Task: estimate the r2SCAN-D4//ωB97X-D3(BJ) result for the gas-phase dissociation MgHEt → MgEt + H (remark: not checked against measurements).
Answer: bond dissociation energy at 0 K 2.79 eV

Q: What does r2SCAN give for an In atom (with a share of the trapped electrons; neighbours O at 2.06, 2.13 and 2.22 Å; nearest metal Zn at 2.92 Å; 5.11 Å from the defect) at interstitial H (charge -1; as a hydroxyl; nearest metals Zn at 2.3 Å, In at 2.6 Å, In at 2.7 Å, In at 2.8 Å and Ga at 2.9 Å) in InGaZnO4 (amorphous, low density, 4.75 g/cm³) (remark: a learned potential made the glass; metals trap two of the electrons, and in HSE06 such forms are almost never as stable as charge +1; includes a lasting rearrangement of the glass)?
A: The gain of s electrons in the atom's sphere (relative to the same atom without the defect) is 0.15.

Q: What does optB88-vdW//rev-vdW-DF2 give for NH2NH* → NH2N* + H* on Mo(110) (remark: not checked against measurements)?
A: The reaction energy (each species adsorbed separately) is -0.62 eV.

Q: What does PBEsol ΔSCF on r2SCAN+rVV10 geometries give for an F atom (in C2F3O2; bonded to C; one of 3 alike) of the adsorbed product of the step OH* + CF3COOH → O2CCF3* + H2O on hydroxylated wurtzite ZnO(0001) surface with 5.6 OH per nm² in bridge sites (adsorbed at a surface density of 0.92 × 10¹⁴ per cm²) (remark: its lab check passed, but had no case like this; the slab has an unscreened polarization field; the slab's own field lowers the top's lines by roughly 0.2 eV against the substrate's; the product may have lower forms)?
A: The core-level F 1s binding energy (from the vacuum level of the adsorbate-free surface, calibrated to one measured line) is 691.97 eV.